Calculated properties

- amorphous Ga-Zn-O with Ga:Zn = 1:1, Zn atom (neighbours O at 1.92, 1.96, 1.98 and 2.01 Å; nearest metal Zn at 2.92 Å; 4.99 Å from the defect) at an O vacancy (charge +1; the missing O was bonded to 2 Ga and 1 Zn; nearest metals Ga at 1.9 Å, Ga at 1.9 Å, Ga at 3.5 Å, Ga at 3.6 Å and Zn at 3.6 Å): HSE06 on r2SCAN geometries (remark: not checked against measurements; a learned potential made the glass; the structure isn't a minimum in HSE06; the isotropic part lacks core polarization; this form is never the stable one in HSE06) ⁶⁷Zn Fermi contact coupling constant 7.1 MHz, principal value of A(⁶⁷Zn) with the smallest magnitude 6.0 MHz, principal ⁶⁷Zn HFCC (middle in magnitude) 6.4 MHz, principal ⁶⁷Zn HFCC (largest in magnitude) 9.0 MHz
- amorphous Ga-Zn-O with Ga:Zn = 1:5, Zn atom (neighbours O at 1.89, 1.97 and 2.04 Å; nearest metal Ga at 2.61 Å; 2.54 Å from the defect) at an O vacancy holding one H (charge 0; as H on metal; the missing O was bonded to 2 Ga and 1 Zn; nearest metals Ga at 1.9 Å, Ga at 2.0 Å, Ga at 2.5 Å, Zn at 2.5 Å and Zn at 3.1 Å): LAK on r2SCAN geometries (remark: not checked against measurements; a learned potential made the glass; the isotropic part lacks core polarization; this form is never the stable one in HSE06) ⁶⁷Zn Fermi contact coupling constant 97.0 MHz, principal value of A(⁶⁷Zn) with the smallest magnitude 84.0 MHz, principal ⁶⁷Zn HFCC (middle in magnitude) 97.0 MHz, principal ⁶⁷Zn HFCC (largest in magnitude) 109 MHz
- amorphous Ga-Zn-O with Ga:Zn = 1:2, Zn atom (neighbours O at 1.93, 1.97, 2.07 and 2.07 Å; nearest metal Ga at 2.87 Å; 1.84 Å from the defect) at an O vacancy (charge +1; the missing O was bonded to 2 Ga and 1 Zn; nearest metals Zn at 1.8 Å, Ga at 1.9 Å, Ga at 2.3 Å, Zn at 2.8 Å and Ga at 3.4 Å): DFT (r2SCAN) (remark: not checked against measurements; a learned potential made the glass; it may ionize in a larger cell; the isotropic part lacks core polarization; this form is never the stable one in HSE06) ⁶⁷Zn Fermi contact coupling constant 37.1 MHz, principal value of A(⁶⁷Zn) with the smallest magnitude 34.0 MHz, principal ⁶⁷Zn HFCC (middle in magnitude) 36.6 MHz, principal ⁶⁷Zn HFCC (largest in magnitude) 40.7 MHz
- amorphous phase of In-Ga-Zn-O with 2:1:1 cation stoichiometry, Zn atom (neighbours O at 1.92, 1.93 and 2.19 Å; H at 1.63 and 1.68 Å; nearest metal Zn at 2.80 Å; 1.63 Å from the defect) at an O vacancy holding two H (charge +1; as two H on metals; the missing O was bonded to 1 In, 1 Ga and 1 Zn; nearest metals Zn at 1.7 Å, Ga at 2.0 Å, In at 2.3 Å, Ga at 2.8 Å and Zn at 3.6 Å): HSE06 on r2SCAN geometries (remark: a learned potential made the glass; the structure isn't a minimum in HSE06; the isotropic part lacks core polarization; this form is never the stable one in HSE06) ⁶⁷Zn Fermi contact coupling constant -39.9 MHz, principal value of A(⁶⁷Zn) with the smallest magnitude -22.7 MHz, principal ⁶⁷Zn HFCC (middle in magnitude) -38.7 MHz, principal ⁶⁷Zn HFCC (largest in magnitude) -58.3 MHz
- amorphous In-Zn-O with In:Zn = 1:2, Zn atom (neighbours O at 1.89, 1.93 and 1.97 Å; nearest metal Zn at 2.77 Å; 2.26 Å from the defect) at an O vacancy (charge +1; the missing O was bonded to 2 In and 2 Zn; nearest metals In at 2.0 Å, Zn at 2.3 Å, Zn at 2.5 Å, In at 2.7 Å and Zn at 3.2 Å): DFT (r2SCAN) (remark: not checked against measurements; a learned potential made the glass; it may ionize in a larger cell; the isotropic part lacks core polarization; this form is never the stable one in HSE06) ⁶⁷Zn Fermi contact coupling constant 89.0 MHz, principal value of A(⁶⁷Zn) with the smallest magnitude 81.0 MHz, principal ⁶⁷Zn HFCC (middle in magnitude) 84.0 MHz, principal ⁶⁷Zn HFCC (largest in magnitude) 102 MHz
- amorphous Ga-Zn-O with Ga:Zn = 2:1, Zn atom (neighbours O at 1.92, 1.97, 2.01 and 2.45 Å; nearest metal Zn at 2.93 Å; 3.8 Å from the defect) at an O vacancy holding one H (charge 0; as H on metal; the missing O was bonded to 2 Ga and 1 Zn; nearest metals Zn at 1.8 Å, Ga at 1.8 Å, Ga at 2.4 Å, Ga at 3.0 Å and Ga at 3.3 Å): LAK on r2SCAN geometries (remark: not checked against measurements; a learned potential made the glass; the isotropic part lacks core polarization; this form is never the stable one in HSE06) ⁶⁷Zn Fermi contact coupling constant -14.7 MHz, principal value of A(⁶⁷Zn) with the smallest magnitude -14.1 MHz, principal ⁶⁷Zn HFCC (middle in magnitude) -14.8 MHz, principal ⁶⁷Zn HFCC (largest in magnitude) -15.1 MHz
- amorphous phase of In-Ga-Zn-O with 5:1:6 cation stoichiometry, Zn atom (neighbours O at 1.98, 2.02 and 2.05 Å; H at 1.89 Å; nearest metal Zn at 2.82 Å; 1.89 Å from the defect) at an O vacancy holding two H (charge +1; as two H on metals; the missing O was bonded to 4 Zn; nearest metals Zn at 1.8 Å, Zn at 1.9 Å, Zn at 1.9 Å, Zn at 2.1 Å and Ga at 3.5 Å): LAK on r2SCAN geometries (remark: a learned potential made the glass; the structure isn't a minimum in HSE06; the isotropic part lacks core polarization; this form is never the stable one in HSE06) ⁶⁷Zn Fermi contact coupling constant -8.1 MHz, principal value of A(⁶⁷Zn) with the smallest magnitude -0.1 MHz, principal ⁶⁷Zn HFCC (middle in magnitude) -11.4 MHz, principal ⁶⁷Zn HFCC (largest in magnitude) -13.0 MHz
- amorphous phase of In-Ga-Zn-O with 2:1:3 cation stoichiometry, Zn atom (neighbours O at 1.93, 1.93, 1.98 and 2.01 Å; nearest metal Zn at 2.84 Å; 4.86 Å from the defect) at an O vacancy (charge +1; the missing O was bonded to 1 In and 2 Zn; nearest metals In at 1.4 Å, Zn at 2.5 Å, Zn at 2.8 Å, In at 3.0 Å and Zn at 3.2 Å): HSE06 on r2SCAN geometries (remark: not checked against measurements; a learned potential made the glass; the isotropic part lacks core polarization; this form is never the stable one in HSE06) ⁶⁷Zn Fermi contact coupling constant 17.8 MHz, principal value of A(⁶⁷Zn) with the smallest magnitude 16.4 MHz, principal ⁶⁷Zn HFCC (middle in magnitude) 16.5 MHz, principal ⁶⁷Zn HFCC (largest in magnitude) 20.4 MHz
- amorphous InGaZnO4 of low density (5.53 g/cm³), Zn atom (neighbours O at 2.01, 2.06, 2.11, 2.16 and 2.28 Å; nearest metal Zn at 2.91 Å; 5.28 Å from the defect) at an O vacancy holding one H (charge 0; as H on metal; the missing O was bonded to 1 In, 1 Ga and 2 Zn; nearest metals Ga at 1.9 Å, Zn at 2.0 Å, In at 2.2 Å, Zn at 2.7 Å and Ga at 3.5 Å): LAK on r2SCAN geometries (remark: not checked against measurements; a learned potential made the glass; it may ionize in a larger cell; the isotropic part lacks core polarization; this form is never the stable one in HSE06) ⁶⁷Zn Fermi contact coupling constant 27.6 MHz, principal value of A(⁶⁷Zn) with the smallest magnitude 26.5 MHz, principal ⁶⁷Zn HFCC (middle in magnitude) 26.9 MHz, principal ⁶⁷Zn HFCC (largest in magnitude) 29.3 MHz
- amorphous phase of In-Ga-Zn-O with 1:3:2 cation stoichiometry, Zn atom (neighbours O at 1.93, 1.99, 1.99, 2.12 and 2.45 Å; nearest metal Zn at 2.86 Å; 5.49 Å from the defect) at an O vacancy holding one H (charge 0; as H on metal; the missing O was bonded to 1 In and 3 Ga; nearest metals Ga at 1.7 Å, In at 2.2 Å, Ga at 2.3 Å, Ga at 2.4 Å and Ga at 3.0 Å): HSE06 on r2SCAN geometries (remark: not checked against measurements; a learned potential made the glass; the isotropic part lacks core polarization; this form is never the stable one in HSE06) ⁶⁷Zn Fermi contact coupling constant 6.3 MHz, principal value of A(⁶⁷Zn) with the smallest magnitude 5.9 MHz, principal ⁶⁷Zn HFCC (middle in magnitude) 6.0 MHz, principal ⁶⁷Zn HFCC (largest in magnitude) 7.2 MHz
- amorphous phase of In-Ga-Zn-O with 1:1:2 cation stoichiometry, Zn atom (neighbours O at 1.96, 1.98, 1.99 and 2.07 Å; nearest metal In at 2.98 Å; 2.23 Å from the defect) at an O vacancy (charge +1; the missing O was bonded to 1 Ga and 3 Zn; nearest metals Ga at 1.8 Å, Zn at 2.1 Å, Zn at 2.2 Å, Zn at 2.2 Å and In at 2.9 Å): DFT (r2SCAN) (remark: not checked against measurements; a learned potential made the glass; it may ionize in a larger cell; the isotropic part lacks core polarization; this form is never the stable one in HSE06) ⁶⁷Zn Fermi contact coupling constant 21.1 MHz, principal value of A(⁶⁷Zn) with the smallest magnitude 18.5 MHz, principal ⁶⁷Zn HFCC (middle in magnitude) 20.3 MHz, principal ⁶⁷Zn HFCC (largest in magnitude) 24.6 MHz
- amorphous phase of In-Ga-Zn-O with 1:3:6 cation stoichiometry, Zn atom (neighbours O at 1.93, 1.95, 1.98 and 2.16 Å; nearest metal Ga at 2.76 Å; 4.8 Å from the defect) at an O vacancy (charge +1; the missing O was bonded to 2 Ga and 2 Zn; nearest metals Ga at 1.8 Å, Zn at 2.2 Å, Zn at 2.4 Å, Ga at 3.0 Å and Zn at 3.1 Å): LAK on r2SCAN geometries (remark: not checked against measurements; a learned potential made the glass; it may ionize in a larger cell; the isotropic part lacks core polarization; this form is never the stable one in HSE06) ⁶⁷Zn Fermi contact coupling constant 31.8 MHz, principal value of A(⁶⁷Zn) with the smallest magnitude 30.1 MHz, principal ⁶⁷Zn HFCC (middle in magnitude) 31.4 MHz, principal ⁶⁷Zn HFCC (largest in magnitude) 34.0 MHz
- amorphous In-Ga-Zn oxide (In:Ga:Zn = 1:1:4), Zn atom (neighbours O at 1.91, 1.98 and 2.06 Å; nearest metal Zn at 2.86 Å; 1.83 Å from the defect) with the most spin in its sphere at an O vacancy (charge +1; the missing O was bonded to 4 Zn; nearest metals Zn at 1.8 Å, Zn at 1.9 Å, Zn at 2.0 Å, Zn at 2.3 Å and Ga at 3.5 Å): HSE06 on r2SCAN geometries (remark: not checked against measurements; a learned potential made the glass; the isotropic part lacks core polarization; this form is never the stable one in HSE06) ⁶⁷Zn Fermi contact coupling constant 231 MHz, principal value of A(⁶⁷Zn) with the smallest magnitude 220 MHz, principal ⁶⁷Zn HFCC (middle in magnitude) 222 MHz, principal ⁶⁷Zn HFCC (largest in magnitude) 250 MHz
- amorphous phase of In-Ga-Zn-O with 1:2:1 cation stoichiometry, Zn atom (neighbours O at 1.89, 1.99 and 2.01 Å; nearest metal Ga at 2.91 Å; 1.77 Å from the defect) at an O vacancy (charge +1; the missing O was bonded to 2 Ga and 1 Zn; nearest metals Zn at 1.8 Å, Ga at 1.9 Å, Ga at 2.3 Å, Ga at 2.9 Å and Ga at 3.6 Å): LAK on r2SCAN geometries (remark: not checked against measurements; a learned potential made the glass; the isotropic part lacks core polarization; this form is never the stable one in HSE06) ⁶⁷Zn Fermi contact coupling constant 105 MHz, principal value of A(⁶⁷Zn) with the smallest magnitude 94.0 MHz, principal ⁶⁷Zn HFCC (middle in magnitude) 99.0 MHz, principal ⁶⁷Zn HFCC (largest in magnitude) 123 MHz
- amorphous phase of In-Ga-Zn-O with 3:1:2 cation stoichiometry, Zn atom (neighbours O at 1.95, 1.97, 2.06 and 2.10 Å; nearest metal In at 2.94 Å; 4.24 Å from the defect) at interstitial H (charge 0; as H on metal; nearest metals Zn at 1.8 Å, In at 2.3 Å, In at 2.8 Å, Zn at 3.0 Å and Ga at 3.1 Å): HSE06 on r2SCAN geometries (remark: a learned potential made the glass; the structure isn't a minimum in HSE06; the isotropic part lacks core polarization; this form is never the stable one in HSE06) ⁶⁷Zn Fermi contact coupling constant 7.1 MHz, principal value of A(⁶⁷Zn) with the smallest magnitude 6.3 MHz, principal ⁶⁷Zn HFCC (middle in magnitude) 6.5 MHz, principal ⁶⁷Zn HFCC (largest in magnitude) 8.5 MHz
- amorphous In-Zn-O with In:Zn = 2:1, Zn atom (neighbours O at 1.85, 1.86 and 1.92 Å; nearest metal Zn at 3.07 Å; 2.48 Å from the defect) at an O vacancy (charge +1; the missing O was bonded to 1 In and 3 Zn; nearest metals Zn at 1.9 Å, Zn at 2.4 Å, In at 2.4 Å, Zn at 2.5 Å and In at 3.3 Å): HSE06 on r2SCAN geometries (remark: not checked against measurements; a learned potential made the glass; the isotropic part lacks core polarization; this form is never the stable one in HSE06) ⁶⁷Zn Fermi contact coupling constant 26.2 MHz, principal value of A(⁶⁷Zn) with the smallest magnitude 22.0 MHz, principal ⁶⁷Zn HFCC (middle in magnitude) 22.6 MHz, principal ⁶⁷Zn HFCC (largest in magnitude) 34.1 MHz
- amorphous phase of In-Ga-Zn-O with 2:1:2 cation stoichiometry, Zn atom (neighbours O at 1.98, 2.01, 2.06 and 2.11 Å; nearest metal In at 2.97 Å; 2.02 Å from the defect) at an O vacancy (charge +1; the missing O was bonded to 2 Ga and 1 Zn; nearest metals Ga at 1.7 Å, Zn at 2.0 Å, Ga at 2.3 Å, Zn at 3.0 Å and In at 3.1 Å): LAK on r2SCAN geometries (remark: not checked against measurements; a learned potential made the glass; it may ionize in a larger cell; the isotropic part lacks core polarization; this form is never the stable one in HSE06) ⁶⁷Zn Fermi contact coupling constant 15.8 MHz, principal value of A(⁶⁷Zn) with the smallest magnitude 11.6 MHz, principal ⁶⁷Zn HFCC (middle in magnitude) 13.0 MHz, principal ⁶⁷Zn HFCC (largest in magnitude) 22.8 MHz
- amorphous In-Ga-Zn oxide (In:Ga:Zn = 1:4:1), Zn atom (neighbours O at 1.82, 1.97 and 1.99 Å; nearest metal Zn at 2.78 Å; 2.02 Å from the defect) at an O vacancy (charge +1; the missing O was bonded to 1 Ga and 2 Zn; nearest metals Ga at 1.8 Å, Zn at 2.0 Å, Zn at 2.3 Å, Ga at 3.2 Å and Ga at 3.5 Å): DFT (r2SCAN) (remark: not checked against measurements; a learned potential made the glass; the isotropic part lacks core polarization; this form is never the stable one in HSE06) ⁶⁷Zn Fermi contact coupling constant 56.8 MHz, principal value of A(⁶⁷Zn) with the smallest magnitude 50.9 MHz, principal ⁶⁷Zn HFCC (middle in magnitude) 55.9 MHz, principal ⁶⁷Zn HFCC (largest in magnitude) 63.6 MHz
- amorphous In-Zn oxide (In:Zn = 1:5), Zn atom (neighbours O at 1.97, 2.02, 2.03 and 2.10 Å; H at 1.67 Å; nearest metal Zn at 2.73 Å; 1.67 Å from the defect) at interstitial H (charge 0; as H on metal; nearest metals Zn at 1.7 Å, Zn at 1.7 Å, Zn at 2.5 Å, Zn at 2.9 Å and Zn at 3.0 Å): DFT (r2SCAN) (remark: a learned potential made the glass; the structure isn't a minimum in HSE06; the isotropic part lacks core polarization; this form is never the stable one in HSE06) ⁶⁷Zn Fermi contact coupling constant -34.5 MHz, principal value of A(⁶⁷Zn) with the smallest magnitude -20.4 MHz, principal ⁶⁷Zn HFCC (middle in magnitude) -30.0 MHz, principal ⁶⁷Zn HFCC (largest in magnitude) -53.2 MHz
- amorphous In-Zn-O with In:Zn = 1:1, Zn atom (neighbours O at 1.89, 2.00, 2.05 and 2.06 Å; nearest metal In at 2.77 Å; 2.06 Å from the defect) at an O vacancy (charge +1; the missing O was bonded to 2 In and 1 Zn; nearest metals In at 2.0 Å, Zn at 2.1 Å, In at 2.3 Å, In at 3.1 Å and Zn at 3.8 Å): HSE06 on r2SCAN geometries (remark: not checked against measurements; a learned potential made the glass; it may ionize in a larger cell; the isotropic part lacks core polarization; this form is never the stable one in HSE06) ⁶⁷Zn Fermi contact coupling constant 3.2 MHz, principal value of A(⁶⁷Zn) with the smallest magnitude 1.2 MHz, principal ⁶⁷Zn HFCC (middle in magnitude) 3.1 MHz, principal ⁶⁷Zn HFCC (largest in magnitude) 5.4 MHz
- amorphous In-Zn oxide (In:Zn = 1:3), metal with the most spin at interstitial H (charge 0; with a neutral H atom or a hole on O): HSE06 on r2SCAN geometries (remark: a learned potential made the glass; the isotropic part lacks core polarization; such forms are almost never the stable ones; some sites aren't minima in HSE06; most sites ionize in HSE06) isotropic ⁶⁷Zn hyperfine coupling (mean over 11 sites where that is Zn) -36.0 MHz, isotropic ⁶⁷Zn hyperfine coupling (lowest of 11 sites where that is Zn) -91.0 MHz, isotropic ⁶⁷Zn hyperfine coupling (highest of 11 sites where that is Zn) 33.0 MHz, scatter (1σ) of the isotropic ⁶⁷Zn hyperfine coupling (over 11 sites where that is Zn) 32 MHz
- amorphous phase of In-Ga-Zn-O with 2:3:1 cation stoichiometry, Zn atom (neighbours O at 1.93, 2.02, 2.04, 2.05 and 2.28 Å; nearest metal Ga at 2.67 Å; 5.21 Å from the defect) at an O vacancy holding one H (charge 0; as H on metal; the missing O was bonded to 1 In, 1 Ga and 1 Zn; nearest metals In at 1.9 Å, Zn at 2.1 Å, Ga at 2.3 Å, In at 3.3 Å and In at 3.4 Å): DFT (r2SCAN) (remark: not checked against measurements; a learned potential made the glass; it may ionize in a larger cell; the isotropic part lacks core polarization; this form is never the stable one in HSE06) ⁶⁷Zn Fermi contact coupling constant 14.7 MHz, principal value of A(⁶⁷Zn) with the smallest magnitude 14.0 MHz, principal ⁶⁷Zn HFCC (middle in magnitude) 14.2 MHz, principal ⁶⁷Zn HFCC (largest in magnitude) 16.0 MHz